| Crystal | Case | Theory | Remark | Result |
|---|---|---|---|---|
| gaseous ZnCl(NMe2) | - | PBE0-D3(BJ) | - | dipole moment μ 2.12 D; E<sub>HOMO</sub> -6.11 eV; calculated HOMO/LUMO gap, ΔE<sub>H</sub>-L 5.18 eV; ZPVE 216.4 kJ mol⁻¹; absolute entropy at 298 K (standard state) 359 J/(mol K); harmonic vibrational frequency of the most intense IR band 2963 cm-1 |
| gas-phase DI channel e⁻ + CoOCl<sub>2</sub> → 2e⁻ + CoCl<sub>2</sub>⁺ + O | - | B2GP-PLYP-D3(BJ)//ωB97X-D3(BJ) | not checked against measurements | thermodynamic energy threshold E<sub>thr</sub> at 0 K 11.66 eV |
| β-trisilicon tetranitride | vacant Si site, charge -1, spin 1/2, about C1 symmetry, nucleus: Si with 4 N at 1.69 to 1.75 Å, 1.69 Å from the atom with the most spin | DD-PBE0 on HSE06 geometries | - | atomic spin population (Voronoi partitioning) 0.000 electrons |
| wurtzite AlN alloyed with Mg and Ge at 25% and 25% of the cation sites, respectively | zero stress, one Al<sub>24</sub>Mg<sub>12</sub>Ge<sub>12</sub>N<sub>48</sub> special quasirandom structure (SQS) | PBEsol | the same calculation in r2SCAN+rVV10 missed its lab check | thickness coupling coefficient kt² 5.8 % |
| gas-phase reaction Hf(NHEt)(NMe2)3 → Hf(NH2)(NMe2)3 + C2H4 | - | transition-state theory on ωB97M(2)//PBE0-D3(BJ) | not checked against measurements | lg(k∞/s⁻¹) at T = 200 °C -17.8; lg(k∞/s⁻¹) at T = 300 °C -12.4; lg(k∞/s⁻¹) at T = 400 °C -8.5 |
| non-crystalline In–Ga–Zn oxide with [In]:[Ga]:[Zn] = 4:2:3 | In atom (neighbours O at 2.06, 2.12, 2.14, 2.14 and 2.17 Å; nearest metal Ga at 2.87 Å; 2.61 Å from the defect) at interstitial H (charge +1; as a hydroxyl; nearest metals Zn at 2.5 Å, In at 2.6 Å, In at 2.9 Å, In at 3.1 Å and Ga at 3.2 Å) | HSE06 ΔSCF on r2SCAN geometries | not checked against measurements; a learned potential made the glass; without the cell's charged background, about 0.2 eV higher per unit of positive charge | In 3d binding energy relative to the average for indium in the defect-free film 0.42 eV |
| wurtzite AlN alloyed with Be and Zr at 12.5% and 12.5% of the cation sites, respectively | no applied stress, one SQS realization with cell contents Al<sub>36</sub>Be<sub>6</sub>Zr<sub>6</sub>N<sub>48</sub>, uniformly poled (one domain) | r2SCAN | not checked against measurements; linear only in small strains | 31 component of the piezoelectric stress tensor e -0.72 C m⁻²; 15 component of the piezoelectric stress tensor e -0.19 C m⁻²; piezoelectric modulus e<sub>31</sub>,f of a laterally clamped film -1.36 C m⁻² |
| anatase TiO2 with 1 Dy for Ti and 1 interstitial H in 8 formula units | lowest arrangement found, stress-free, space group P1 | PBEsol | not checked against measurements; 4f levels left out | calculated bandgap energy 2.24 eV |
| Hf<sub>0.5</sub>Zr<sub>0.5</sub>O<sub>2</sub> in the polar orthorhombic Pca2_1 phase | (001) film, ε<sub>xx</sub> = ε<sub>yy</sub> = -2%, single SQS cell (Hf<sub>16</sub>Zr<sub>16</sub>O<sub>64</sub>), lowest unconstrained switching pathway found, 32 f.u. switched | r2SCAN+rVV10 | not checked against measurements; the path passes a structure below both polar states | activation barrier for ferroelectric switching 30.4 meV per formula unit |
| reaction of adsorbed cyclo[C(CHC)CCHCHCH] with adsorbed O to adsorbed cyclo[C(CHC)CCCHCH] and OH on Ir(111) | - | r2SCAN+rVV10//rev-vdW-DF2 | the same calculation in rev-vdW-DF2 missed its lab check | activation barrier with respect to the separately adsorbed reactants 1.67 eV |
| gas-phase bond cleavage of SiH<sub>2</sub>=NH giving SiHNH + H | parent molecule: silanimine | r2SCAN-D4//ωB97X-D3(BJ) | not checked against measurements | BDE(0 K) 3.23 eV |
| the gas-phase oxidative addition Rh(EtCp) + NH3 → RhH(EtCp)(NH2) | - | transition-state theory with Eckart tunneling on r2SCAN-D4//ωB97X-D3(BJ) | the same calculation in ωB97M-V missed its lab check on rates; needs a change of spin, so may be far slower; may be far slower at low pressure | log10 of the triplet-channel high-pressure limiting rate coefficient in cm³ molecule⁻¹ s⁻¹ at 100 °C -9.6; log10 of the triplet-channel high-pressure limiting rate coefficient in cm³ molecule⁻¹ s⁻¹ at 200 °C -10.3; log10 of the triplet-channel high-pressure limiting rate coefficient in cm³ molecule⁻¹ s⁻¹ at 300 °C -10.8; log10 of the triplet-channel high-pressure limiting rate coefficient in cm³ molecule⁻¹ s⁻¹ at 400 °C -11.1 |
| pseudomorphic gold on molybdenum (110) | 2 ML thick | r2SCAN+rVV10 | - | electronic work function (EWF) 5.15 eV; d<sub>min</sub>(first layer–Mo_sub) 2.86 angstrom; QTAIM (Bader) charge per atom of the first layer -0.25 e; absolute value of the Hirshfeld-projected spin moment per atom, top layer 0.00 μB; top-layer d-band center, ε<sub>d</sub> − E<sub>F</sub> -3.79 eV |
| reactant complex of the gas-phase oxidative addition Ir(EtCp) + NH3 → IrH(EtCp)(NH2) | triplet spin state | r2SCAN-D4//ωB97X-D3(BJ) | not checked against measurements; strong spin-orbit coupling is left out | ΔH(298 K) relative to separated reactants -155.9 kJ mol⁻¹ |
| a-GaZnO (Ga:Zn = 1:5) | Ga atom (with a share of the trapped electrons; neighbours O at 1.84, 1.89 and 1.96 Å; nearest metal Zn at 2.35 Å; 3.86 Å from the defect) at interstitial H (charge -1; as a hydroxyl; nearest metals Zn at 2.4 Å, Zn at 2.4 Å, Zn at 2.4 Å, Ga at 2.9 Å and Zn at 2.9 Å) | r2SCAN ΔSCF | not checked against measurements; a learned potential made the glass; metals trap two of the electrons, and in HSE06 such forms are almost never as stable as charge +1; without the cell's charged background, about 0.2 eV higher per unit of positive charge | Ga 2p binding energy relative to the average for gallium in the defect-free film -0.80 eV |
| electron-induced ion-pair dissociation of gaseous SnCl<sub>2</sub>(OH<sub>2</sub>) into H<sub>2</sub>O⁺ and SnCl<sub>2</sub>⁻ | - | r2SCAN-D4//ωB97X-D3(BJ) | not checked against measurements | thermodynamic energy threshold E<sub>thr</sub> at 0 K 11.39 eV |
| a Si dangling bond (backed by three Si) near the interface of HfO2/SiO2 on Si(001) | 0.4 Å into the Si from interface 1, the upper (001) face of Si against SiO2, total charge 0, reaction: Si-H → bare Si + H in a nearby bond | HSE06 | one path at one site in one model; the products have a lower arrangement; this method missed its lab check | E<sub>TS</sub> − E<sub>FS</sub> 0.70 eV; reaction energy 1.83 eV |
| InGaZnO<sub>4</sub> in the amorphous phase | O atom (bonded to 1 In, 2 Ga and 1 Zn at 1.85 to 2.40 Å), no defects, quench #1 | HSE06 on r2SCAN geometries | such values missed their lab check; a learned potential made the glass | ¹⁷O NMR quadrupolar coupling parameter C_Q 4.11 MHz |
| atomic Cl adsorbed on Si-terminated ZrSi2(021) (axes c < a < b) | - | RPBE//rev-vdW-DF2 | the same calculation in rev-vdW-DF2 missed its lab check | adsorption energy ΔE<sub>ads</sub> (exothermic negative) -3.43 eV; energy of formation from HCl(g) and H<sub>2</sub>(g) -1.23 eV |
| the fcc Cu(111) / AlAu2-terminated P21/m AuAl(101) junction | listed from the bottom up, matched at 11:2 surface cells, strained by up to 2.1%, each crystal's close-packed rows turned from the last one's by 7° | r2SCAN + Landauer transport | this method missed its lab check on sharp joins of pure metals; an idealized interface | areal resistance 0.923 fΩ m²; 1 − T̄ for electrons incident from the lower Cu (T̄ = mean transmission probability) 59.9 %; mean electron reflection probability, upper AuAl side 22.6 %; Landauer conductance divided by cross-sectional area 0.4474 ×10¹⁵ S/m² |
| pristine α-Al<sub>2</sub>O<sub>3</sub>(0001) | ordered monolayer of the alcohol C12H26O (R-OH → RO* + H*, R = dodecyl, H* on a surface anion), packing density 5.11 molecules/nm², 1 per supercell | BEEF-vdW on rev-vdW-DF2 geometries | this kind of calculation missed its lab check; such changes were mostly too negative | change in work function after coating, taken as the vacuum-level step with band bending neglected 1.42 eV |
| In<sub>2</sub>O<sub>3</sub> in the amorphous phase | O atom (bonded to 3 In; 2.52 Å from the defect) at interstitial H (charge -1; as a hydroxyl; nearest metals In at 2.2 Å, In at 2.4 Å, In at 2.5 Å, In at 3.0 Å and In at 3.4 Å) | HSE06 on r2SCAN geometries | such values missed their lab check; a learned potential made the glass; it may ionize in a larger cell; metals trap two of the electrons, and in HSE06 such forms are almost never as stable as charge +1 | ¹⁷O NMR quadrupolar coupling parameter C_Q 4.47 MHz |
| gas-phase reaction CH3C(O)OH + Si(OCH3)(OSiH3)3 → Si(OH)(OSiH3)3 + CH3OC(CH3)O | second reactant: a molecular model of a methoxy group; surface modeled: silica | ωB97X-D3(BJ) | - | change in entropy from reactants to products at 298 K and 1 bar 0.5 J/(mol K); ΔZPE of reaction -1.3 kJ mol⁻¹ |
| Pca2₁ ZrO<sub>2</sub> with Ge on 12.5% of cation sites, the dopants filling neighbouring cation planes one after another along a | stress-free conditions, Zr<sub>28</sub>Ge<sub>4</sub>O<sub>64</sub> computational cell, concerted polarization reversal of the whole cell via the tetragonal state | LDA | the same calculation in r2SCAN+rVV10 missed its lab check; real films switch at far lower fields | E<sub>c</sub>,int from the path's maximum slope, forward direction 23.2 MV/cm; E<sub>c</sub>,int from the path's maximum slope, backward direction 19.2 MV/cm |